* bare (100) face of TiN, reaction RuCpEt(CO)2 → Ru(C5H5)Et(CO)* + CO* (RuCpEt(CO)2 = dicarbonyl(cyclopentadienyl)(ethyl)ruthenium), supercell area of 1.16 nm²: optB88-vdW//r2SCAN+rVV10 (remark: r2SCAN+rVV10 missed its lab check on barriers) transition-state energy relative to the adsorbed state 1.03 eV, TS energy relative to separated reactants -0.50 eV
* amorphous HfO2 with 6.7 OH/nm², reaction C7H18NO3Si* + H* → C7H19NO3Si at a full inhibitor layer of (3-aminopropyl)triethoxysilane (bound by APTES + H* → SiC7H18NO2* + C2H6O; 1.7 per nm²), supercell area of 1.19 nm²: optB88-vdW//r2SCAN+rVV10 (remark: r2SCAN+rVV10 missed its lab check on layers' densities and losses; one patch of a glass that a learned potential made; the reference surface relaxed to a lower form) kinetic barrier 1.26 eV, reaction energy before product desorption 1.09 eV, E_rxn, separated final state 4.11 eV, E_des of the gaseous product 3.02 eV